Simulation summary

formula  case  theory  remark  result
the reaction Si2H6* → 2 SiH3* on Ni-terminated δ-Ni2Si(100) (axes b < a < c) precovered with 2.9 PF3 per nm²  1.05 nm² cell  harmonic transition-state theory on RPBE//rev-vdW-DF2  the barrier may be too high, as the path starts above the reactants' lowest state; the saddle has no imaginary mode on a rigid slab; the layer rearranges into a higher form than its reference, and a lower one may exist; the barrier may be too low, as DFT didn't follow the whole path; an earlier saddle may be higher  log₁₀ of the reaction probability per gas-surface collision at 300 °C, without blocking by the layer -1.3
MoOCl₃* → MoOCl₂* + Cl* on Mo(110) already carrying 3.6 × 10¹⁴ C₂H₅/cm²  1.12 nm² cell  harmonic transition-state theory on rev-vdW-DF2  this method missed its lab check on clean surfaces' barriers; the layer rearranges into a higher form than its reference, and a lower one may exist; may be too fast, as any rise to the separated fragments isn't counted; further bonds break past the saddle  log₁₀ of the reaction probability per gas-surface collision at 300 °C, without blocking by the layer 0.0
reaction Rh(EtCp)(cod)* → Rh(EtCp)* + cod* on Rh(211) precovered with 1.1 (EtCp) per nm²  1.78 nm² cell, cod: 1,5-cyclooctadiene  harmonic transition-state theory on r2SCAN+rVV10//rev-vdW-DF2  the same calculation in rev-vdW-DF2 missed its lab check on clean surfaces' barriers; DFT didn't follow the whole path; the slab's lower magnetic state isn't used; may be too fast, as any rise to the separated fragments isn't counted  log₁₀ of the reaction probability per gas-surface collision at 300 °C, without blocking by the layer 0.0
dissociation SiH₃N(CH₃)₂* → SiH₂N(CH₃)₂* + H* on the mixed Ru/Si-terminated RuSi(110) surface (CsCl structure) precovered with 6.2 CO per nm²  0.97 nm² cell  harmonic transition-state theory on r2SCAN+rVV10//rev-vdW-DF2  the same calculation in rev-vdW-DF2 missed its lab check on clean surfaces' barriers; the surface itself rearranges; may be too fast, as any rise to the separated fragments isn't counted  log₁₀ of the reaction probability per gas-surface collision at 300 °C, without blocking by the layer 0.0
reaction Ru(C6H6)(chd)* → Ru(cyclo[CH2CHCHCHCHCH])(C6H6)* + H* on Al/Ru-terminated RuAl(110)  chd: 1,3-cyclohexadiene  harmonic transition-state theory on RPBE//rev-vdW-DF2  the barrier may be too low, as DFT didn't follow the whole path  log10 of the reaction probability per gas-surface collision at 300 °C -12.1
reaction C₂H₂* → 2 CH* on Si-terminated Mo₃Si(110) precovered with 11.8 N per nm²  1.35 nm² cell  harmonic transition-state theory on r2SCAN+rVV10//rev-vdW-DF2  the same calculation in rev-vdW-DF2 missed its lab check on clean surfaces' barriers; the layer has a lower arrangement that the search missed; the surface itself rearranges; the layer rearranges into a lower form than its reference; may include a further rebuilding of the surface; any barrier to entering the layer is left out  log₁₀ of the reaction probability per gas-surface collision at 300 °C, without blocking by the layer 0.0
reaction Si₂H₆* → 2 SiH₃* on Si-terminated NbSi₂(101̄2) precovered with 9.1 Cl per nm²  1.53 nm² cell  harmonic transition-state theory on r2SCAN+rVV10//rev-vdW-DF2  the same calculation in rev-vdW-DF2 missed its lab check on clean surfaces' barriers; the layer has a lower arrangement that the search missed; the surface itself rearranges; counts from the reactant's rearranged layer; the top may be too high, as its layer is in a higher form than the reactant's; the search may have missed a lower arrangement of the layer; may include a further rebuilding of the surface; getting through the layer probably has a higher barrier; only an estimate, as no saddle converged  log₁₀ of the reaction probability per gas-surface collision at 300 °C, without blocking by the layer -17.8
reaction Cu(P(CH3)3)(Cp)* → Cu(cyclo[CCHCHCHCH])(P(CH3)3)* + H* on Cu(111)  -  harmonic transition-state theory on RPBE//rev-vdW-DF2  -  log10 of the reaction probability per gas-surface collision at 300 °C -16.8
reaction CH3OH* → CH3* + OH* on Ir(211) precovered with 1.6 hfac per nm²  1.82 nm² cell, hfac: hexafluoroacetylacetonate  harmonic transition-state theory on r2SCAN+rVV10//rev-vdW-DF2  the same calculation in rev-vdW-DF2 missed its lab check on clean surfaces' barriers; any barrier to entering the layer is left out  log₁₀ of the reaction probability per gas-surface collision at 300 °C, without blocking by the layer -2.6
reaction Ru(C2H5)Cp(CO)2* → Ru(cyclo[CCHCHCHCH])(C2H5)(CO)2* + H* on Ru(0001) precovered with 5.0 C2H5 per nm²  1.59 nm² cell  harmonic transition-state theory on optB88-vdW//rev-vdW-DF2  the same calculation in rev-vdW-DF2 missed its lab check on clean surfaces' barriers; the layer rearranges into a higher form than its reference, and a lower one may exist; the search may have missed a lower arrangement of the layer; any barrier to entering the layer is left out; may be too fast, as any rise to the separated fragments isn't counted  log₁₀ of the reaction probability per gas-surface collision at 300 °C, without blocking by the layer -1.2
elementary step RhCl(CO)₂* → Rh(CO)₂* + Cl* on the I-precovered (7.6 per nm²) Si-terminated RhSi(011) surface of MnP type, axes b < a < c  1.58 nm² cell  harmonic transition-state theory on r2SCAN+rVV10//rev-vdW-DF2  the same calculation in rev-vdW-DF2 missed its lab check on clean surfaces' barriers; any barrier to entering the layer is left out; the saddle is mainly another motion than the bond's breaking; may be too fast, as any rise to the separated fragments isn't counted  log₁₀ of the reaction probability per gas-surface collision at 300 °C, without blocking by the layer -4.5
the reaction SiH3Cl* → SiH2Cl* + H* on Si-terminated tetragonal WSi2(112) precovered with 16.9 F per nm²  1.24 nm² cell  harmonic transition-state theory on r2SCAN+rVV10//rev-vdW-DF2  the same calculation in rev-vdW-DF2 missed its lab check on clean surfaces' barriers; the layer has a lower arrangement that the search missed; the barrier may be too high, as the path starts above the reactants' lowest state; the surface itself rearranges; the layer rearranges into a higher form than its reference, and a lower one may exist; may include a further rebuilding of the surface  log₁₀ of the reaction probability per gas-surface collision at 300 °C, without blocking by the layer -22.6
reaction Si2Cl6* → 2 SiCl3* on Si-terminated tetragonal MoSi2(112) precovered with 3.2 PF3 per nm²  1.24 nm² cell  harmonic transition-state theory on RPBE//rev-vdW-DF2  a lower path may have been missed; only an estimate, as no saddle converged; may be too fast, as any rise to the separated fragments isn't counted  log₁₀ of the reaction probability per gas-surface collision at 300 °C, without blocking by the layer -25.5
elementary step TaBr₅* → TaBr₄* + Br* on the Al termination of Al₃Ta(110) at 17.2 nm⁻² H precoverage  1.4 nm² cell  harmonic transition-state theory on r2SCAN+rVV10//rev-vdW-DF2  the same calculation in rev-vdW-DF2 missed its lab check on clean surfaces' barriers; the saddle has no imaginary mode on a rigid slab; the surface itself rearranges; the layer rearranges into a higher form than its reference, and a lower one may exist; the search may have missed a lower arrangement of the layer; may include a further rebuilding of the surface; any barrier to entering the layer is left out; the saddle is mainly another motion than the bond's breaking; may be too fast, as any rise to the separated fragments isn't counted  log₁₀ of the reaction probability per gas-surface collision at 300 °C, without blocking by the layer 0.0
Si₂Cl₆* ⟶ SiCl₂SiCl₃* + Cl* on a 19.1 nm⁻² Ir-precovered, Si-terminated IrSi(011) surface (b < a < c)  1.57 nm² cell  harmonic transition-state theory on RPBE//rev-vdW-DF2  the surface itself rearranges; the saddle is mainly another motion than the bond's breaking; may be too fast, as any rise to the separated fragments isn't counted  log10 of the reaction probability per gas-surface collision at 300 °C -14.2
SiH₃CH₃* → SiH₂CH₃* + H* over Si-terminated NiSi₂(111) in the presence of 7.8 CO per nm²  1.15 nm² cell  harmonic transition-state theory on optB88-vdW//rev-vdW-DF2  the same calculation in rev-vdW-DF2 missed its lab check on clean surfaces' barriers; the layer has a lower arrangement that the search missed; the surface itself rearranges; the layer is metastable  log₁₀ of the reaction probability per gas-surface collision at 300 °C, without blocking by the layer -3.9